We ran r2SCAN+rVV10 on the initially bare (101̄0) surface of AlN after replacing 4.3 N per nm² with 3 F each (0.93 nm² surface cell) (remark: a rebuilt layer, which a real surface needn't reach; from a provisional projection) and found that its mean F-Al ICOHP (added F bonded to 2 Al) is -5.04 eV and its mean F-Al bond order ICOBI (added F bonded to 2 Al) is 0.38. We ran r2SCAN+rVV10 on initially bare Al(111), after adsorbing 10.9 F per nm² (0.83 nm² cell) (remark: a rebuilt layer, which a real surface needn't reach; from a provisional projection) and found that its mean F-Al ICOHP (added F bonded to 2 Al, with at least one of those over 0.6 Å above it) is -4.70 eV and its mean F-Al bond order ICOBI (added F bonded to 2 Al, with at least one of those over 0.6 Å above it) is 0.36. We ran r2SCAN+rVV10 on F/RuAl(110) with 23.9 F atoms nm⁻² adsorbed on the originally clean surface (1.00 nm² surface cell) (remark: a rebuilt layer, which a real surface needn't reach; from a provisional projection; r2SCAN+rVV10's magnetism here may be an artefact) and found that its mean F-Al ICOHP (added F bonded to 2 Al) is -5.21 eV and its mean F-Al bond order ICOBI (added F bonded to 2 Al) is 0.38. When the initially clean α-Al₂O₃(0001) surface with 2.9 O atoms per nm² each replaced by 2 F (1.37 nm² surface cell) is calculated with r2SCAN+rVV10 (remark: from a provisional projection), the mean F-Al ICOHP (added F bonded to 2 Al) is -5.02 eV and the mean F-Al bond order ICOBI (added F bonded to 2 Al) is 0.37.